DFT results

When Ba3O7Ru2 in I4/mmm (-2% strain applied along the [001] axis) is calculated with DFT-PBEsol (remark: doubtful), the DOS near E_F (about ±0.4 eV) is 0.502 states/eV per atom and the maximum site-projected spin moment is 1.134 Bohr magnetons.

When AlC2Zr3 MAX phase in P6_3/mmc is calculated with LDA (VWN), the DOS near E_F (about ±0.4 eV) is 0.314 states/eV per atom.